Compound & Case & Functional & Remark & Result \\
\hline
hydrolysis of the Si–H bond of the silicon cluster model Si(SiH3)3-H in water & 6 further explicit waters, in pure water, direct path with no adduct & LC-ωPBE-D3(BJ)/SMD//B3LYP-D4 & this method missed its lab check & Gibbs energy of the reactant complex relative to the separated reactants (25 °C) 15.7 kJ/mol; Gibbs energy of the transition state relative to the separated reactants (Si-O forms, Si-H breaks and 4 H transfers, 25 °C) 138.5 kJ/mol; Gibbs energy of the product complex relative to the separated reactants (25 °C) -14.7 kJ/mol \\
Y–O bond cleavage in Y(OH)F(H2O)-OY(OH)2(H2O) (a cluster model of Y2O3) by H2O2 in aqueous solution with the reagent's O–O bond left intact & 3 further explicit waters, etchant at 1 mol/L, a path on which the metal first binds the new group & ωB97M-V/SMD//B3LYP-D4 & this method missed its lab check; includes the metal's uptake of water; the metal may hold too few waters; forms with a further bridge, which can be much lower, were left out & Gibbs energy of the reactant complex relative to the separated reactants (25 °C) -85.0 kJ/mol; Gibbs energy of the first transition state relative to the separated reactants (Y-O forms and H transfer, 25 °C) -68.8 kJ/mol; Gibbs energy of the intermediate relative to the separated reactants (with the bond whole and a new group other than water on the metal, 25 °C) -105.0 kJ/mol; Gibbs energy of the second transition state relative to the separated reactants (Y-O breaks, 25 °C) -60.9 kJ/mol; Gibbs energy of the product complex relative to the separated reactants (25 °C) -74.5 kJ/mol \\
wet-chemical oxidation of the Si-H bond in a SiH2(GeH3)-H cluster representing SiGe by aqueous ClO⁻ & 3 further explicit waters, etchant at 1 mol/L, multistep oxidation & DLPNO-CCSD(T)/CBS//B3LYP-D4 plus ωB97M-V/SMD solvation & this method missed its lab check & Gibbs energy of the reactant complex relative to the separated reactants (25 °C) 31.6 kJ/mol; Gibbs energy of the first transition state relative to the separated reactants (Si-O forms, 25 °C) 49.6 kJ/mol; Gibbs energy of the intermediate relative to the separated reactants (adduct, 25 °C) 45.4 kJ/mol; Gibbs energy of the second transition state relative to the separated reactants (H-O forms, Si-H breaks and O-Cl breaks, 25 °C) 81.6 kJ/mol; Gibbs energy of the product complex relative to the separated reactants (25 °C) -374.8 kJ/mol \\
Si(OH)3-NHSiH3 + H3PO4 reaction in water (Si–N bond breaking, silicon nitride cluster model) & 2 further explicit waters, etchant at 1 mol/L, associative path & ωB97M-V/C-PCM//B3LYP-D4 & this method missed its lab check & Gibbs energy of the reactant complex relative to the separated reactants (25 °C) 21.5 kJ/mol; Gibbs energy of the first transition state relative to the separated reactants (Si-O forms, 25 °C) 35.3 kJ/mol; Gibbs energy of the intermediate relative to the separated reactants (adduct, 25 °C) 2.5 kJ/mol; Gibbs energy of the second transition state relative to the separated reactants (Si-N breaks, 25 °C) 13.8 kJ/mol; Gibbs energy of the product complex relative to the separated reactants (25 °C) -36.9 kJ/mol \\
Si nitride Si-N bond cleavage by H2PO4⁻ (Si(NHSiH3)(OH)2-NHSiH3 cluster, aqueous phase) & 3 further explicit waters, etchant at 1 mol/L, associative path & LC-ωPBE-D3(BJ)/SMD//B3LYP-D4 & this method missed its lab check & Gibbs energy of the reactant complex relative to the separated reactants (25 °C) 6.3 kJ/mol; Gibbs energy of the first transition state relative to the separated reactants (Si-O forms, 25 °C) 53.5 kJ/mol; Gibbs energy of the intermediate relative to the separated reactants (adduct, 25 °C) -3.3 kJ/mol; Gibbs energy of the second transition state relative to the separated reactants (Si-N breaks, 25 °C) 5.2 kJ/mol; Gibbs energy of the product complex relative to the separated reactants (25 °C) -32.6 kJ/mol \\
the aqueous cleavage of the Al-N bond of Al(OH)2(H2O)-NHAl(OH)2(H2O) (a cluster model of AlN) by HCl & 3 further explicit waters, etchant at 1 mol/L, its parts already together, direct path with no adduct & r²SCAN-D4/SMD//B3LYP-D4 & this method missed its lab check; includes the metal's uptake of water; the metal may hold too few waters; forms with a further bridge, which can be much lower, were left out & Gibbs energy of the reactant complex relative to the separated reactants (25 °C) -42.7 kJ/mol; Gibbs energy of the transition state relative to the separated reactants (Al-Cl forms and Al-N breaks, 25 °C) 15.9 kJ/mol; Gibbs energy of the product complex relative to the separated reactants (25 °C) -80.1 kJ/mol \\
the aqueous oxidation of the Ge-Si bond of Ge(SiH3)(OH)2-SiH3 (a cluster model of SiGe) by H2O2 & no further explicit waters, etchant at 1 mol/L, multistep oxidation & ωB97M-V/C-PCM//B3LYP-D4 & this method missed its lab check & Gibbs energy of the reactant complex relative to the separated reactants (25 °C) 20.6 kJ/mol; Gibbs energy of the first transition state relative to the separated reactants (Ge-O forms and H transfer, 25 °C) 111.5 kJ/mol; Gibbs energy of the first intermediate relative to the separated reactants (adduct, 25 °C) 89.7 kJ/mol; Gibbs energy of the second transition state relative to the separated reactants (Si-O forms and Ge-O breaks, 25 °C) 112.8 kJ/mol; Gibbs energy of the second intermediate relative to the separated reactants (with the bond whole, 25 °C) 96.0 kJ/mol; Gibbs energy of the third transition state relative to the separated reactants (Ge-Si breaks, 25 °C) 102.1 kJ/mol \\
the aqueous cleavage of the Ge-Si bond of GeH2(SiH3)-SiH3 (a cluster model of SiGe) by HF2⁻ & 1 further explicit water, etchant at 1 mol/L, direct path with no adduct & PBE0-D3(BJ)/SMD//B3LYP-D4 & this method missed its lab check; with so few waters the separated reactants lie too high, so the etchant seems too reactive & Gibbs energy of the reactant complex relative to the separated reactants (25 °C) 34.4 kJ/mol; Gibbs energy of the transition state relative to the separated reactants (Si-F forms, Ge-F forms, Ge-Si breaks and H transfer, 25 °C) 162.5 kJ/mol; Gibbs energy of the product complex relative to the separated reactants (25 °C) 45.2 kJ/mol \\
AcOOH-mediated oxidation of the silicon model compound SiF3–Si(OH)3 at its Si–Si bond in water & 3 further explicit waters, etchant at 1 mol/L, multistep oxidation & ωB97M-V/SMD//B3LYP-D4 & this method missed its lab check & Gibbs energy of the reactant complex relative to the separated reactants (25 °C) 9.0 kJ/mol; Gibbs energy of the first transition state relative to the separated reactants (Si-O forms and H transfer, 25 °C) 26.2 kJ/mol; Gibbs energy of the intermediate relative to the separated reactants (adduct, 25 °C) 12.3 kJ/mol; Gibbs energy of the second transition state relative to the separated reactants (Si-O forms, Si-Si breaks, O-O breaks and H transfer, 25 °C) 35.2 kJ/mol; Gibbs energy of the product complex relative to the separated reactants (25 °C) -575.7 kJ/mol \\
H3PO4-induced splitting of SiF3-OSiH3 (SiO2 model cluster) at its Si–O bond under aqueous conditions & 2 further explicit waters, etchant at 1 mol/L, associative path & LC-ωPBE-D3(BJ)/SMD//B3LYP-D4 & this method missed its lab check & Gibbs energy of the reactant complex relative to the separated reactants (25 °C) 24.9 kJ/mol; Gibbs energy of the first intermediate relative to the separated reactants (adduct, 25 °C) 8.6 kJ/mol; Gibbs energy of the second transition state relative to the separated reactants (Si-O forms, 25 °C) 41.5 kJ/mol; Gibbs energy of the second intermediate relative to the separated reactants (adduct, 25 °C) 18.2 kJ/mol; Gibbs energy of the third intermediate relative to the separated reactants (adduct, 25 °C) 19.7 kJ/mol; Gibbs energy of the fourth transition state relative to the separated reactants (H transfer, 25 °C) 35.3 kJ/mol \\
MoO2(OH)-NHMoO2OH + OH⁻ reaction in water (Mo–N cleavage, cluster model of an oxidized Mo nitride surface) & 3 further explicit waters, etchant at 1 mol/L, hydrolysis & ωB97M-V/C-PCM//B3LYP-D4 & this method missed its lab check; includes the metal's uptake of water; the metal may hold too few waters; forms with a further bridge, which can be much lower, were left out & Gibbs energy of the reactant complex relative to the separated reactants (25 °C) -103.1 kJ/mol; Gibbs energy of the transition state relative to the separated reactants (Mo-N breaks, 25 °C) -108.4 kJ/mol; Gibbs energy of the product complex relative to the separated reactants (25 °C) -171.8 kJ/mol \\
the aqueous cleavage of the Si-O bond of Si(OH)3-OGe(OH)3 (a cluster model of SiGe's oxide) by water (helped by NH3) & 3 further explicit waters, etchant at 1 mol/L, associative path & PBE0-D3(BJ)/SMD//B3LYP-D4 & this method missed its lab check & Gibbs energy of the reactant complex relative to the separated reactants (25 °C) -10.6 kJ/mol; Gibbs energy of the first transition state relative to the separated reactants (Si-O forms and H transfer, 25 °C) 46.5 kJ/mol; Gibbs energy of the intermediate relative to the separated reactants (adduct, 25 °C) 27.5 kJ/mol; Gibbs energy of the second transition state relative to the separated reactants (Si-O breaks, 25 °C) 52.3 kJ/mol; Gibbs energy of the product complex relative to the separated reactants (25 °C) 4.8 kJ/mol \\
breaking of the Sn-O bond by aqueous F⁻ in tin silicate modeled as the cluster Sn(OH)3-OSi(OH)3 & 3 further explicit waters, etchant at 1 mol/L, a path on which the metal first binds the new group & PBE0-D3(BJ)/SMD//B3LYP-D4 & this method missed its lab check; includes the metal's uptake of water; the metal may hold too few waters; forms with a further bridge, which can be much lower, were left out & Gibbs energy of the reactant complex relative to the separated reactants (25 °C) -47.5 kJ/mol \\
the aqueous cleavage of the Si-As bond of SiH2(OH)-AsH2 (a cluster model of arsenic-doped silicon) by water (helped by H3PO4) & 3 further explicit waters, etchant at 1 mol/L, direct path with no adduct & r²SCAN-D4/SMD//B3LYP-D4 & this method missed its lab check & Gibbs energy of the reactant complex relative to the separated reactants (25 °C) 15.3 kJ/mol; Gibbs energy of the first transition state relative to the separated reactants (H transfer, 25 °C) 64.1 kJ/mol; Gibbs energy of the intermediate relative to the separated reactants (with the bond whole, 25 °C) 64.4 kJ/mol; Gibbs energy of the second transition state relative to the separated reactants (Si-O forms, Si-As breaks and H transfer, 25 °C) 66.8 kJ/mol; Gibbs energy of the product complex relative to the separated reactants (25 °C) -45.7 kJ/mol \\
reaction in which HO2⁻ in water oxidizes the silicon–silicon bond of the Si model cluster SiF3-SiH2OH & 3 further explicit waters, etchant at 1 mol/L, multistep oxidation & DLPNO-CCSD(T)/CBS//B3LYP-D4 plus ωB97M-V/SMD solvation & this method missed its lab check & Gibbs energy of the reactant complex relative to the separated reactants (25 °C) -20.0 kJ/mol; Gibbs energy of the first transition state relative to the separated reactants (Si-O forms and 3 H transfers, 25 °C) 5.2 kJ/mol; Gibbs energy of the intermediate relative to the separated reactants (adduct, 25 °C) -55.9 kJ/mol; Gibbs energy of the second transition state relative to the separated reactants (Si-O forms, Si-Si breaks, O-O breaks and 3 H transfers, 25 °C) -35.1 kJ/mol; Gibbs energy of the product complex relative to the separated reactants (25 °C) -654.9 kJ/mol \\
the aqueous cleavage of the Si-Si bond of SiH(OSiH3)2-SiH3 (a cluster model of silicon's native oxide) by water (helped by H3PO4) & 3 further explicit waters, etchant at 1 mol/L, associative path & r²SCAN-D4/SMD//B3LYP-D4 & this method missed its lab check & Gibbs energy of the reactant complex relative to the separated reactants (25 °C) 30.4 kJ/mol; Gibbs energy of the first transition state relative to the separated reactants (Si-O forms and H transfer, 25 °C) 78.9 kJ/mol; Gibbs energy of the intermediate relative to the separated reactants (adduct, 25 °C) 65.7 kJ/mol; Gibbs energy of the second transition state relative to the separated reactants (Si-Si breaks and 2 H transfers, 25 °C) 105.2 kJ/mol; Gibbs energy of the product complex relative to the separated reactants (25 °C) -86.8 kJ/mol \\
Mo–O bond cleavage in MoO2(OH)-OMoO2OH (a cluster model of MoO3) by F⁻ in aqueous solution & 2 further explicit waters, etchant at 1 mol/L, a path on which the metal first binds the new group & PBE0-D3(BJ)/SMD//B3LYP-D4 & this method missed its lab check; includes the metal's uptake of water; the metal may hold too few waters; forms with a further bridge, which can be much lower, were left out & Gibbs energy of the reactant complex relative to the separated reactants (25 °C) -51.3 kJ/mol; Gibbs energy of the first transition state relative to the separated reactants (Mo-F forms and H transfer, 25 °C) -32.8 kJ/mol; Gibbs energy of the intermediate relative to the separated reactants (with the bond whole and a new group other than water on the metal, 25 °C) -56.6 kJ/mol; Gibbs energy of the second transition state relative to the separated reactants (Mo-O breaks and H transfer, 25 °C) -28.8 kJ/mol; Gibbs energy of the product complex relative to the separated reactants (25 °C) -30.0 kJ/mol \\
the aqueous cleavage of the Si-N bond of SiF3-N(CH3)SiH3 (a cluster model of SiCN) by HF with H3O⁺ & 3 further explicit waters, etchant at 1 mol/L, its parts already together, associative path & ωB97M-V/C-PCM//B3LYP-D4 & this method missed its lab check & Gibbs energy of the reactant complex relative to the separated reactants (25 °C) 46.1 kJ/mol; Gibbs energy of the first transition state relative to the separated reactants (Si-F forms and H transfer, 25 °C) 62.8 kJ/mol; Gibbs energy of the first intermediate relative to the separated reactants (adduct, 25 °C) 62.6 kJ/mol; Gibbs energy of the second intermediate relative to the separated reactants (adduct, 25 °C) -27.2 kJ/mol; Gibbs energy of the product complex relative to the separated reactants (25 °C) -77.2 kJ/mol \\
Si(GeH3)(OH)2-GeH3 + HO2⁻ reaction in aqueous solution (Si–Ge bond oxidation, SiGe cluster model) & 2 further explicit waters, etchant at 1 mol/L, multistep oxidation & r²SCAN-D4/SMD//B3LYP-D4 & this method missed its lab check & Gibbs energy of the reactant complex relative to the separated reactants (25 °C) -15.9 kJ/mol; Gibbs energy of the intermediate relative to the separated reactants (adduct, 25 °C) -16.9 kJ/mol; Gibbs energy of the second transition state relative to the separated reactants (Ge-O forms, Si-Ge breaks, O-O breaks and H transfer, 25 °C) -20.7 kJ/mol; Gibbs energy of the product complex relative to the separated reactants (25 °C) -469.6 kJ/mol \\
aqueous cleavage of the Si-Si bond of SiF3-SiH2BH3⁻ (a cluster model of boron-doped silicon) by HF & 3 further explicit waters, etchant at 1 mol/L & ωB97M-V/SMD//B3LYP-D4 & this method missed its lab check & Gibbs energy of the reactant complex relative to the separated reactants (25 °C) 28.3 kJ/mol; Gibbs energy of the product complex relative to the separated reactants (25 °C) -95.8 kJ/mol \\
the aqueous cleavage of the Si-O bond of Si(OH)2F-OSi(OH)3 (a cluster model of SiO2) by water & 4 further explicit waters, in pure water, associative path & ωB97M-V/SMD//B3LYP-D4 & this method missed its lab check & Gibbs energy of the reactant complex relative to the separated reactants (25 °C) 4.5 kJ/mol; Gibbs energy of the first transition state relative to the separated reactants (Si-O forms, 25 °C) 33.3 kJ/mol; Gibbs energy of the first intermediate relative to the separated reactants (adduct, 25 °C) 30.9 kJ/mol; Gibbs energy of the second transition state relative to the separated reactants (H transfer, 25 °C) 44.2 kJ/mol; Gibbs energy of the second intermediate relative to the separated reactants (adduct, 25 °C) 43.9 kJ/mol; Gibbs energy of the third transition state relative to the separated reactants (H transfer, 25 °C) 50.3 kJ/mol \\
oxidation of the Ge–Si bond in the SiGe cluster model GeH3-SiH3 by H2SO5 in aqueous solution & 3 further explicit waters, etchant at 1 mol/L, its parts already together, one-step oxidation & ωB97M-V/C-PCM//B3LYP-D4 & this method missed its lab check & Gibbs energy of the reactant complex relative to the separated reactants (25 °C) 34.4 kJ/mol; Gibbs energy of the transition state relative to the separated reactants (Ge-O forms, Si-O forms, Ge-Si breaks, O-O breaks and 2 H transfers, 25 °C) 151.4 kJ/mol; Gibbs energy of the product complex relative to the separated reactants (25 °C) -427.0 kJ/mol \\
peroxyacetic acid/HF oxidation of the Si-Si bond in the silicon cluster model SiF3-SiH3, in water & 3 further explicit waters, etchant at 1 mol/L, its parts already together, multistep oxidation & r²SCAN-D4/SMD//B3LYP-D4 & this method missed its lab check & Gibbs energy of the reactant complex relative to the separated reactants (25 °C) 21.6 kJ/mol; Gibbs energy of the first transition state relative to the separated reactants (Si-O forms and 3 H transfers, 25 °C) 21.6 kJ/mol; Gibbs energy of the intermediate relative to the separated reactants (adduct, 25 °C) 11.9 kJ/mol; Gibbs energy of the second transition state relative to the separated reactants (Si-O forms, Si-Si breaks and O-O breaks, 25 °C) 10.7 kJ/mol; Gibbs energy of the product complex relative to the separated reactants (25 °C) -537.0 kJ/mol \\
aqueous cleavage of the Si-Si bond of Si(OH)-Si at a corner of a ten-atom cage cut from silicon and capped with H, as on a (111) face (a cluster model of silicon) by water (helped by H3PO4) & 3 further explicit waters, etchant at 1 mol/L, associative path & PBE0-D3(BJ)/SMD//B3LYP-D4 & this method missed its lab check & Gibbs energy of the reactant complex relative to the separated reactants (25 °C) 1.3 kJ/mol; Gibbs energy of the first transition state relative to the separated reactants (Si-O forms and H transfer, 25 °C) 84.9 kJ/mol; Gibbs energy of the first intermediate relative to the separated reactants (adduct, 25 °C) 84.3 kJ/mol; Gibbs energy of the second intermediate relative to the separated reactants (with the bond broken and a new group on the center, 25 °C) 98.6 kJ/mol; Gibbs energy of the product complex relative to the separated reactants (25 °C) -33.1 kJ/mol \\